DFT results

The etch step (*Ge)(*Si)(*SiCl)SiCl + Cl2(g) → (*Ge)(*Si)SiCl2 + *SiCl2 (Cl2 breaking the Si-Si dimer bond; Ge in place of one of the site's Si neighbours) on Si(100)(2×1)-Cl, one Cl atop each dimer atom (1.18 nm² cell) was studied in ωB97M-V//r2SCAN+rVV10 (remark: not checked against measurements), where its E_ads before reaction (negative = bound) equals -0.17 eV and its ΔE_rxn (separated reactants → product) equals -1.85 eV.